TiNbIr2SiGe (P-6m2), 2 + 2 superlattice by LDA (remark: doubtful: the cell's symmetry or starting geometry may have kept it from a lower structure) -> E$_{f}$ -0.76 eV atom⁻¹
tantalum diselenide, nanosheet by rVV10 -> E$_{f}$ -0.60 eV atom⁻¹